Simulation summary

| crystal | space group | system | theory | density of states within about 0.4 eV of the Fermi energy [states/eV per atom] |
|---|---|---|---|---|
| CoHfSi | Pnma, orthorhombic | Bi-for-Co substitution, sublattice concentration 1/8 | DFT (LDA) | 0.615 |